First-principles data

Compound	Space group	System	Theory	Average electron effective mass [m0]
C<sub>7</sub>BrF<sub>4</sub>N	Pna2<sub>1</sub>, no. 33	P = 1 GPa	r²SCAN+D3(BJ)	3.05